Simulation summary

| crystal | symmetry | theory | energy of mixing from Ta2B and Ta2P in the I4/mcm structure [meV/atom] |
|---|---|---|---|
| B1 P1 Ta4 | I422, no. 97 | PET-MAD-S 1.6 (machine-learned potential) | -40.72 |